dizirconium silicide (Zr2Si) (space group I4/mcm); r2SCAN; lattice constant a: 6.635 Å; cell length c: 5.289 Å; mass density: 6.006 g/cm³; mean nearest-neighbour (NN) spacing: 2.768 Å; mean Zr–neighbor distance (15 nearest neighbors): 3.215 Å; vs experimental value: a = 6.568 Å (CuAl2 type), density 5.96 g/cm³ (C16, calculated from X-ray cell)
A15 PtV3 (space group Pm-3n); MACE-MPA-0 (machine-learned potential); isotropic shear modulus μ (Hill approximation): 86.24 GPa; Hill-averaged Young's modulus: 225.9 GPa; elastic stiffness c11: 322.2 GPa; elastic stiffness c12: 135.9 GPa; elastic stiffness c44: 81.91 GPa; νH: 0.310
ordered InP0.25As0.75 (space group R-3m); MS0; near-Fermi-level density of states (DOS, window half-width ≈ 0.2 eV): 0.540 states/eV per atom
SnCd3K2P4(010) surface (space group Cm), 4.3 Å thick layer; HISS; calculated energy gap: 1.7 eV
HfTa3V8 (space group P3m1); PBEsol; near-Fermi-level density of states (DOS, window half-width ≈ 0.4 eV): 1.163 states/eV per atom; isotropic shear modulus μ (Hill approximation): 39.29 GPa; Hill-averaged Young's modulus: 110.6 GPa; elastic stiffness c11: 252.1 GPa; elastic stiffness c12: 180.4 GPa; elastic stiffness c13: 162.8 GPa
K2TiF5 (space group Immm), (100) surface, 9.9 Å film; r2SCAN; mean nearest-neighbour (NN) spacing: 2.117 Å; z_max − z_min of the slab's atomic positions: 8.187 Å; smallest interatomic separation: 1.927 Å
MnSc2S4 (space group C2/m), copper replacing manganese, on 1 of 4 sublattice sites; PBEsol+DMFT; largest local d moment surviving at long times in the paramagnet: 4.688 μ_B; maximum equal-time d-shell moment: 4.722 μ_B
ordered Ba0.5Sr0.5O(11-20) surface (space group P-6m2), 7.3 Å thick layer; HSE06; calculated energy gap: 1.7 eV
perovskite lanthanum indate, rhenium replacing indium, doped with 12.5% rhenium; HSE06; calculated largest energy gap near the Fermi level: 2.255 eV; calculated E_LUMO − E_HOMO: 1.171 eV; net spin magnetization integrated over the cell: 2 μ_B; maximum local spin moment: 1.223 μ_B
Y2Ge3 (space group Immm), neutral yttrium vacancy defect, supercell of 25 atoms; LDA; near-Fermi-level density of states (DOS, window half-width ≈ 0.4 eV): 0.435 states/eV per atom
cubic tungsten(VI) oxide; r2SCAN0; calculated largest energy gap near the Fermi level: 2.601 eV; calculated E_LUMO − E_HOMO: 2.601 eV; vs experimental value: WO3 (P21/c): band gap 2.7 eV (indirect)
Sn2TiO4 (space group P42/mbc), Zr substituting for Sn, 1 in 8; MS-B86bl; net spin magnetization integrated over the cell: 2 μ_B; maximum local spin moment: 0.455 μ_B